Q: What does PBEsol on HSE06 geometries give for the mean line of the regular Al atoms inside the Al0.25Ga0.75N in a stack of SiO2 on the polar faces of Al0.25Ga0.75N (remark: one small model of the interface; the frozen core made Al's shifts 12% off in test molecules)?
A: The standard deviation over atoms of the initial-state Al 2p shift is 0.14 eV.

Q: What does PBEsol on HSE06 geometries give for the mean line of the regular Al atoms inside the amorphous Al2O3 in a stack of Al2O3/InAs(001) stack (In-terminated substrate) (remark: one small model of the interface; the frozen core made Al's shifts 12% off in test molecules)?
A: The standard deviation over atoms of the initial-state Al 2p shift is 0.33 eV.

Task: estimate the PBEsol on HSE06+D3(BJ) geometries result for the mean line of the regular Al atoms inside the amorphous Al2O3 in a stack of amorphous Al2O3 on monolayer MoS2 (remark: one small model of the interface; the frozen core made Al's shifts 12% off in test molecules).
Answer: standard deviation over atoms of the initial-state Al 2p shift 0.37 eV

Task: estimate the PBEsol on r2SCAN geometries result for the mean line of the regular Al atoms 3 to 5.5 Å from the metal in the amorphous Al2O3 in a stack of amorphous Al2O3 film with Mo(110) top and bottom electrodes and 6.2 × 10¹⁴ cm⁻² of extra oxygen (remark: one small model of the interface; the stack has a lower, rebuilt form; the frozen core made Al's shifts 12% off in test molecules).
Answer: standard deviation over atoms of the initial-state Al 2p shift 0.25 eV

Q: What does PBEsol on HSE06 geometries give for the mean line of the regular Al atoms inside the amorphous Al2O3 in a stack of Al2O3-covered Si(001) (remark: one small model of the interface; the frozen core made Al's shifts 12% off in test molecules)?
A: The standard deviation over atoms of the initial-state Al 2p shift is 0.45 eV.

Task: estimate the PBEsol on HSE06 geometries result for the mean line of the regular Al atoms inside the amorphous Al2O3 in a stack of Al2O3-covered Ge(001) (remark: one small model of the interface; the frozen core made Al's shifts 12% off in test molecules).
Answer: standard deviation over atoms of the initial-state Al 2p shift 0.36 eV

Q: What does PBEsol on HSE06 geometries give for the mean line of the regular Al atoms inside the amorphous Al2O3 in a stack of Al2O3/GaAs(001) stack (As-terminated substrate) (remark: one small model of the interface; the frozen core made Al's shifts 12% off in test molecules)?
A: The standard deviation over atoms of the initial-state Al 2p shift is 0.40 eV.

Q: What does PBEsol on HSE06 geometries give for the mean line of the regular Al atoms inside the amorphous Al2O3 in a stack of Al2O3/InP(001) stack (In-terminated substrate) (remark: one small model of the interface; the frozen core made Al's shifts 12% off in test molecules)?
A: The standard deviation over atoms of the initial-state Al 2p shift is 0.31 eV.